DFT results

1. T-phase (P42/nmc) HfO2 (110) film with 8 layers of metal ions and vacuum on both sides, Miller indices referred to a 3.6 × 3.6 × 5.2 Å cell, clean surface: one-shot HSE06 on r2SCAN+rVV10 orbitals and geometries (remark: not checked against measurements) energy of the crystal that it was cut from relative to the bulk monoclinic (P21/c) phase 155.5 meV per cation